crystal, space group, theory, remark, magnetic moment per atom [Bohr magnetons per atom]
Co(OH)2 (cobalt hydroxide), "C2/m, No. 12", r²SCAN+rVV10, the magnetic order is undecided, 0.3
Cu2GeS3 (copper germanium sulfide), "P31, No. 144", DFT-r2SCAN, -, 0.0
As1 Cu1 K1 Na1, "Amm2, No. 38", DFT-r2SCAN, -, 0.0
Al3 Ni2 Pt1 Th3, "P-62m, No. 189", DFT-r2SCAN, -, 0.0
Be1 Ni3, "P4/mmm, No. 123", DFT-r2SCAN, the magnetic order is undecided, 0.0
Co1 Ge1 Ta1, "Pnma, No. 62", DFT-r2SCAN, -, 0.0
Cu1 F4 Fe2 O2, "P21/c, No. 14", DFT-r2SCAN, -, 0.0
Cd1 F1 O2 Sb1, "P21/m, No. 11", DFT-r2SCAN, -, 0.0
Ag5 O9 S2, "I4mm, No. 107", DFT-r2SCAN, -, 0.1
Bi3 Fe4 La1 O12, "Pm, No. 6", r²SCAN+U, -, 0.0
LiBaInP2, Pmc21, DFT-PBE, -, 0.0
Co1 O4 Pt1, "Pmn21, No. 31", DFT-r2SCAN, the magnetic order is undecided, 0.2